Computed values

- substitutional yttrium on an titanium site in a-TiB2, average over sites: PBEsol on r2SCAN geometries (remark: not checked against measurements; a learned potential made the glass; sites were chosen for an easy hop of the host's atom) solute–vacancy binding energy for an adjacent Ti vacancy (positive = attraction) 0.61 eV, vacancy-hop activation energy relative to Ti self-diffusion (migration barrier difference minus binding energy) -1.38 eV
- substitutional zinc on an titanium site in a-Ti47N33O20, average over sites: PBEsol on r2SCAN geometries (remark: not checked against measurements; a learned potential made the glass; only 1 site gave a value; sites were chosen for an easy hop of the host's atom) solute–vacancy binding energy for an adjacent Ti vacancy (positive = attraction) -0.14 eV
- substitutional indium on an titanium site in a-Ti42C17N41, average over sites: PBEsol on r2SCAN geometries (remark: not checked against measurements; a learned potential made the glass; some hops differ from the host atom's; sites were chosen for an easy hop of the host's atom) solute–vacancy binding energy for an adjacent Ti vacancy (positive = attraction) 0.37 eV
- substitutional copper on an titanium site in a-Ti42C17N41, average over sites: r2SCAN (remark: not checked against measurements; a learned potential made the glass; some hops differ from the host atom's; only 2 sites gave a value; sites were chosen for an easy hop of the host's atom) solute–vacancy binding energy for an adjacent Ti vacancy (positive = attraction) 0.28 eV
- substitutional lanthanum on an titanium site in a-Ti47N33O20, average over sites: RPBE on r2SCAN geometries (remark: not checked against measurements; a learned potential made the glass; only 1 site gave a value; sites were chosen for an easy hop of the host's atom) solute–vacancy binding energy for an adjacent Ti vacancy (positive = attraction) 0.74 eV, barrier to jump into a neighbouring Ti vacancy 0.66 eV, vacancy-hop activation energy relative to Ti self-diffusion (migration barrier difference minus binding energy) -1.23 eV
- substitutional beryllium on an titanium site in a-TiN, average over sites: RPBE on r2SCAN geometries (remark: not checked against measurements; a learned potential made the glass; only 2 sites gave a value; sites were chosen for an easy hop of the host's atom) solute–vacancy binding energy for an adjacent Ti vacancy (positive = attraction) -0.15 eV
- substitutional boron on an titanium site in a-Ti42Si8N50, average over sites: RPBE on r2SCAN geometries (remark: not checked against measurements; a learned potential made the glass; some hops differ from the host atom's; only 2 sites gave a value; sites were chosen for an easy hop of the host's atom) solute–vacancy binding energy for an adjacent Ti vacancy (positive = attraction) 0.22 eV, vacancy-hop activation energy relative to Ti self-diffusion (migration barrier difference minus binding energy) -0.66 eV
- substitutional phosphorus on an titanium site in a-Ti42Si8N50, average over sites: r2SCAN (remark: not checked against measurements; a learned potential made the glass; some hops differ from the host atom's; sites were chosen for an easy hop of the host's atom) solute–vacancy binding energy for an adjacent Ti vacancy (positive = attraction) 0.96 eV
- substitutional rhenium on an titanium site in a-TiSi, average over sites: RPBE on r2SCAN geometries (remark: not checked against measurements; a learned potential made the glass; some hops differ from the host atom's; sites were chosen for an easy hop of the host's atom) solute–vacancy binding energy for an adjacent Ti vacancy (positive = attraction) -0.24 eV, vacancy-hop activation energy relative to Ti self-diffusion (migration barrier difference minus binding energy) 0.52 eV
- Be on Ti's site in amorphous Ti42Si8N50, mean over sites: RPBE on r2SCAN geometries (remark: not checked against measurements; a learned potential made the glass; only 2 sites gave a value; sites were chosen for an easy hop of the host's atom) solute–vacancy binding energy for an adjacent Ti vacancy (positive = attraction) 0.06 eV, barrier to jump into a neighbouring Ti vacancy 0.38 eV
- substitutional lanthanum on an titanium site in a-TiSi, average over sites: RPBE on r2SCAN geometries (remark: not checked against measurements; a learned potential made the glass; some hops differ from the host atom's; sites were chosen for an easy hop of the host's atom) solute–vacancy binding energy for an adjacent Ti vacancy (positive = attraction) 0.85 eV